First-principles data

## Cd4P6ICl in C2, no. 5
PBEsol+D3(BJ) results
remark: doubtful: it includes the strain energy of another functional's geometry
formation energy referenced to the C2/c phases of Cd2P3Cl and Cd2P3I: 4.592 meV atom⁻¹